Within r2SCAN, Ti3Nb3Pt2 in R32 is found to have a N(EF) with SOC of 0.54 per eV per atom and a spin-orbit-corrected cohesive energy E_coh of 6.05 eV per atom.
Within r2SCAN, Bi₂Pd₉Sn in P4/mmm, No. 123 is found to have a N(EF) with SOC of 0.51 per eV per atom.
CuSe₂Te in Cm, No. 8 was studied in r2SCAN+rVV10, where its N(EF) with SOC equals 0.24 per eV per atom.
Within r2SCAN, Au₃Ga₄SiSr₂ in P4̄m2, No. 115 is found to have a N(EF) with SOC of 0.40 per eV per atom.
Within r2SCAN, Au₄Mg in I4/m, No. 87 is found to have a N(EF) with SOC of 0.28 per eV per atom.
Within r2SCAN, AuLaMg₂Sn in I4mm, No. 107 is found to have a N(EF) with SOC of 0.38 per eV per atom.
Within r2SCAN+rVV10, Ba2Sc2Sb2As in I4/mmm is found to have a N(EF) with SOC of 0.84 per eV per atom.
Within r2SCAN, Ti5Ta4Nb in C2/m is found to have a N(EF) with SOC of 1.41 per eV per atom and a spin-orbit-corrected cohesive energy E_coh of 5.90 eV per atom.
BaBiFZn in P4/nmm, No. 129 was studied in r2SCAN+rVV10, where its N(EF) with SOC equals 0.05 per eV per atom.
Within r2SCAN, La₅Pt₄Sc₄ in I4/m, No. 87 is found to have a N(EF) with SOC of 0.98 per eV per atom and a spin-orbit-corrected cohesive energy E_coh of 5.10 eV per atom.
Within r2SCAN, Ga₂Hf₃Sb in Pbcm, No. 57 is found to have a N(EF) with SOC of 0.48 per eV per atom.
Within r2SCAN+rVV10, Sb₄Sn₅Te in Immm, No. 71 is found to have a N(EF) with SOC of 0.39 per eV per atom.
AlAu₄Zn₅ in C2/m, No. 12 was studied in r2SCAN, where its N(EF) with SOC equals 0.22 per eV per atom.
Au₂InPtSr in Imm2, No. 44 was studied in r2SCAN, where its N(EF) with SOC equals 0.41 per eV per atom.
Within r2SCAN, PdPt₂Ti₂ in P4/mbm, No. 127 is found to have a N(EF) with SOC of 0.46 per eV per atom.
Sb₂TiZr₃ in Immm, No. 71 was studied in r2SCAN, where its N(EF) with SOC equals 0.35 per eV per atom.